Simulation summary

formula	system	functional	remark	result
C54 TiSi$_2$	$\mathrm{Fe_{Ti}}$ defect	DFT-PBEsol	not checked against measurements	change in formation energy at a hydrostatic volume change of -1.5% -122 meV; change in formation energy at a hydrostatic volume change of +1.5% 116 meV; change in formation energy at -2% biaxial strain in the (001) plane -322 meV; change in formation energy at +2% biaxial strain in the (001) plane 227 meV; change in formation energy at -1% strain under uniaxial stress along [100] -72 meV; change in formation energy at +1% strain under uniaxial stress along [100] 62 meV
Al$_3$Sc	B step (close-packed, with a triangular microfacet) on the (111) surface, L12 structure, unreconstructed, one layer high, from the vicinal (332) surface with terraces 13.3 Å wide, lowest-energy edge termination in PBEsol at midway chemical potentials, whose least coordinated atom is Al with 7 neighbours, with 0.33 fewer Sc atoms per period than the crystal and its terraces would have, mean over the Al atoms with 9 neighbours within 3.46 Å	DFT-PBEsol	-	outward displacement from the bulk site (normal to the vicinal surface) 0.17 Å; mean change in its bond lengths from the bulk 1.1 %
a single Mo adatom on one layer of pseudomorphic Rh on Ir(111)	-	r2SCAN+rVV10	the program warned about an electronic state; the added element's arrangement is assumed	distance to the nearest Rh atom (at the easiest hop's saddle) 2.22 Å; height above the clean surface's outermost atom (at the easiest hop's saddle) 1.66 Å; Bader charge (at the easiest hop's saddle) 0.71 e; magnitude of its Hirshfeld spin moment (at the easiest hop's saddle) 0.00 μB
amorphous Al2O3 with 7.2 OH per nm²	inhibitor layer of 1,2-ethanedithiol (bound by ethanedithiol + OH* → C2H5S2* + H2O), 1.11 nm² cell	ωB97M-V//r2SCAN+rVV10	r2SCAN+rVV10 missed its lab check on layers' densities and losses; one patch of a glass that a learned potential made; the slab has a lower form	reaction energy per added molecule (from 0 to 0.9 per nm²) -0.22 eV; reaction energy per added molecule (from 0.9 to 1.8 per nm²) -0.44 eV